Crystal; Space group; Case; Method; Shortest K–Ga bond length, q = +1 [angstrom]
luzonite Ga3AlAs4; No. 215; K interstitial, an ordered alloy; DFT (r2SCAN); 2.71